PET-OMAD-S (machine-learned potential) predicts that a neutral P vacancy (V_P) (next to 2 Al and 2 Au) in InAuAl2P4 (Pmm2) (32 atoms per supercell, pure elements as reference) has a defect formation energy of 1.23 eV.
r²SCAN predicts that the neutral C interstitial (C_i) in L12 PdAu3 (Pm-3m) (32-site supercell, μ_Pd at the Pd-rich limit) (remark: doubtful: it includes the strain energy of another functional's geometry) has a defect formation energy of 2.78 eV.
rev-vdW-DF2 predicts that a neutral Nb-on-Al antisite (Nb_Al) (site 1 of 5) in NbMoAl10 (P312) (36 atoms per supercell, pure elements as reference) (remark: doubtful: it includes the strain energy of another functional's geometry) has a defect formation energy of 0.32 eV.
GGA-PBE gives a neutral Al vacancy (site 3 of 3) in Al3BAs4 (R3m) (32-atom cell, from the pure elements) (remark: doubtful: it includes the strain energy of another functional's geometry) a defect formation energy of 2.83 eV.
PET-OMat-S+D3(BJ) (machine-learned potential) gives a neutral Pt vacancy in SnPtS2Te2 (Cm) (24-atom cell, from the pure elements) a defect formation energy of 1.90 eV.
r²SCAN gives a neutral Mo-on-Se antisite (Mo_Se) in 2H-molybdenum diselenide (P63/mmc) (24-site supercell, μ_Mo at the Mo-rich limit) (remark: doubtful: it includes the strain energy of another functional's geometry) a defect formation energy of 3.64 eV.
SevenNet-l3i5 (machine-learned potential) gives a neutral In vacancy (V_In) in ordered InP0.75Sb0.25 (P-43m) (32 atoms per supercell, pure elements as reference) a defect formation energy of 1.89 eV.
r²SCAN predicts that a neutral N-on-C antisite (N_C) in Hf2CN (R-3m) (52 atoms per supercell, pure elements as reference) (remark: doubtful: it includes the strain energy of another functional's geometry) has a defect formation energy of -1.43 eV.
PBE+D3 predicts that the neutral Cu interstitial (Cu_i) in Ga2AlPAs2 (P3m1) (24 atoms per supercell, pure elements as reference) (remark: doubtful: it includes the strain energy of another functional's geometry) has a defect formation energy of 2.03 eV.
PET-OMAD-S (machine-learned potential) predicts that a neutral Mg-on-Si antisite in MgIr2Si (Fm-3m) (32-atom cell, from the pure elements) has a defect formation energy of 0.12 eV.
SevenNet-0 (machine-learned potential) predicts that a neutral Ba vacancy (V_Ba) in Ba2NaAgCu2O4 (P-1) (30 atoms per supercell, pure elements as reference) has a defect formation energy of 4.25 eV.
r²SCAN predicts that a neutral vanadium vacancy (Vac_V) in C15 TaV2 (Fd-3m) (24-site supercell, μ_Ta at the Ta-rich limit) has a defect formation energy of 2.61 eV.
MACE-MPA-0 (machine-learned potential) gives a neutral Ga-on-P antisite (Ga_P) (site 1 of 2) in Ga6P2AsSb3 (Pm) (24 atoms per supercell, pure elements as reference) a defect formation energy of 1.18 eV.
GGA-PBE gives a neutral Nb vacancy (V_Nb) (site 1 of 2) in Nb3WSi8 (Immm) (36 atoms per supercell, pure elements as reference) a defect formation energy of 4.38 eV.
MACE-MPA-0 (machine-learned potential) predicts that a neutral Hf-on-Nb antisite (Hf_Nb) in Hf2TaNbC4 (P2/m) (32 atoms per supercell, pure elements as reference) has a defect formation energy of -0.87 eV.
GGA-PBEsol gives a neutral W vacancy (V_W) (site 2 of 2) in W2MoCrN4 (Cm) (24 atoms per supercell, pure elements as reference) a defect formation energy of -0.50 eV.
PET-OMat-S (machine-learned potential) predicts that a neutral Ge interstitial (Ge_i) in Si2GeN4 (P1) (28 atoms per supercell, pure elements as reference) has a defect formation energy of 4.57 eV.
r²SCAN+rVV10 gives a neutral Se vacancy (V_Se) (site 3 of 3) in ordered MoS0.5Se1.5 (P3m1) (24 atoms per supercell, pure elements as reference) (remark: doubtful: it includes the strain energy of another functional's geometry) a defect formation energy of 2.95 eV.
r²SCAN+D4 predicts that a neutral F interstitial in alpha-LiAlO2 (R-3m) (under -0.75% of biaxial strain in the (0001) plane ({111} on the underlying cubic axes), 28-atom cell, from the pure elements) (remark: doubtful: it includes the strain energy of another functional's geometry) has a defect formation energy of 2.27 eV.
PET-OMAD-S (machine-learned potential) gives a neutral Ti vacancy (V_Ti) in Zr2TiPtSi4 (Pm) (32 atoms per supercell, pure elements as reference) a defect formation energy of 2.16 eV.
rVV10 predicts that a neutral Si-on-Ge antisite (Si_Ge) (next to 3 Ge and 1 Si) in ordered Si0.5Ge0.5 (P3m1) (32-site supercell, μ_Ge at the Ge-rich limit) (remark: doubtful: it includes the strain energy of another functional's geometry) has a defect formation energy of -0.25 eV.
DFT-LDA gives a neutral Te-on-Se antisite (Te_Se) in HgCdSeTe (R3m) (28 atoms per supercell, pure elements as reference) (remark: doubtful: it includes the strain energy of another functional's geometry) a defect formation energy of -0.10 eV.
PBE+D3(BJ) gives a neutral Sn-on-Zr antisite (Sn_Zr) in ZrSnSe4 (C2/m) (36 atoms per supercell, pure elements as reference) a defect formation energy of 2.84 eV.
SevenNet-l3i5+D3(BJ) (machine-learned potential) predicts that a neutral Si-on-Zr antisite in reidite (ZrSiO4) (I41/a) (24-atom cell, from the pure elements) has a defect formation energy of 5.82 eV.
GGA-PBE predicts that a neutral C vacancy (V_C) (site 2 of 2) in Zr4C3N (R-3m) (32 atoms per supercell, pure elements as reference) has a defect formation energy of 1.45 eV.
r²SCAN+rVV10 gives a neutral Se vacancy (V_Se) in rhombohedral germanium selenide (32-site supercell, μ_Ge at the Ge-rich limit) (remark: doubtful: it includes the strain energy of another functional's geometry) a defect formation energy of 1.73 eV.
MACE-MPA-0 (machine-learned potential) gives a neutral Hf vacancy in BaHfAl4 (R3m) (under +1% of biaxial strain in the (111) plane, 24-atom cell, from the pure elements) a defect formation energy of 0.20 eV.
DFT-LDA gives a neutral As vacancy (V_As) in ordered AlP0.5As0.5 (P3m1) (36 atoms per supercell, pure elements as reference) (remark: doubtful: it includes the strain energy of another functional's geometry) a defect formation energy of 4.00 eV.
GGA-PBEsol gives a neutral O vacancy in MnO (R-3m) (28-atom cell, Mn-rich) a defect formation energy of 1.57 eV.
TPSS predicts that a neutral Ta vacancy (V_Ta) in TaMo2CrN4 (P-6m2) (32 atoms per supercell, pure elements as reference) (remark: doubtful: it includes the strain energy of another functional's geometry) has a defect formation energy of 3.02 eV.
PBE+D3(BJ) gives a neutral Al interstitial (Al_i) in In2AlPAs2 (Cm) (30 atoms per supercell, pure elements as reference) (remark: doubtful: it includes the strain energy of another functional's geometry) a defect formation energy of 2.85 eV.
PET-OMat-S (machine-learned potential) predicts that a neutral Ag-on-In antisite (Ag_In) in delafossite silver indium oxide (28 atoms per supercell, pure elements as reference) has a defect formation energy of 4.41 eV.